Calculated properties

We ran r2SCAN + one-dimensional multiphonon theory with HSE06 coupling on a titanium interstitial in monoclinic HfO2 (total magnetization (μB): 0 for q = 0, 1 for q = -1) (remark: the spin is unsure; a lower electronic state was found; such values missed their lab check badly, and real capture can be far faster) and found that its direct multiphonon capture cross-section at 300 K (electron capture at charge 0) is 1.8e-16 cm².